TiTaV2O6 (titanium tantalum vanadium oxide) (space group P1, #1) by r²SCAN+U => electron density of states mass 5.8 m_e, effective density of conduction states at 300 K 3.5e+20 per cm³, distance to the next conduction band of its spin 0.05 eV, hole mass 5.5 m_e, hole density of states mass 7.2 m_e, effective density of valence states at 300 K 4.8e+20 per cm³
Ba2AgGaSe5 (barium silver gallium selenide) (space group Cmc2_1, #36) by r²SCAN+rVV10 => electron density of states mass 1.2 m_e, effective density of conduction states at 300 K 3.2e+19 per cm³, distance to the next conduction band 0.15 eV, hole mass 0.56 m_e, hole density of states mass 1.0 m_e, effective density of valence states at 300 K 2.7e+19 per cm³
C10H4Ba2O9 (space group C2/c) by r²SCAN+rVV10 => electron density of states mass 5.5 m_e, effective density of conduction states at 300 K 3.2e+20 per cm³, distance to the next conduction band 0.53 eV, hole mass 3.8 m_e, hole density of states mass 6.5 m_e, effective density of valence states at 300 K 4.1e+20 per cm³
Y2GeTe4 (space group C2/m) by r²SCAN+rVV10 => electron density of states mass 1.0 m_e, effective density of conduction states at 300 K 2.7e+19 per cm³, distance to the next conduction band 0.56 eV, hole mass 0.59 m_e, hole density of states mass 1.4 m_e, effective density of valence states at 300 K 4e+19 per cm³
AlNaSbH (space group R-3m, #166) by DFT (r2SCAN) => electron density of states mass 1.3 m_e, effective density of conduction states at 300 K 3.5e+19 per cm³, distance to the next conduction band 0.10 eV, hole mass 0.52 m_e, hole density of states mass 1.9 m_e, effective density of valence states at 300 K 6.7e+19 per cm³
LiAgPtCl6 (space group P-31c) by DFT (r2SCAN) => electron density of states mass 6.6 m_e, effective density of conduction states at 300 K 4.3e+20 per cm³, distance to the next conduction band 0.00 eV, hole mass 1.5 m_e, hole density of states mass 3.4 m_e, effective density of valence states at 300 K 1.6e+20 per cm³
CsLiPuS3 (cesium lithium plutonium sulfide) (space group P2_1/m, #11) by r²SCAN+rVV10 => electron density of states mass 11 m_e, effective density of conduction states at 300 K 9.2e+20 per cm³, distance to the next conduction band of its spin 0.00 eV, distance to the conduction bottom of the other spin 1.25 eV, hole mass 1.2 m_e, hole density of states mass 2.7 m_e
Cs2AgHoCl6 (space group Fm-3m) by r²SCAN+rVV10 => electron density of states mass 0.38 m_e, effective density of conduction states at 300 K 5.9e+18 per cm³, distance to the next conduction band 0.24 eV, hole mass 1.1 m_e, hole density of states mass 8.9 m_e, effective density of valence states at 300 K 6.6e+20 per cm³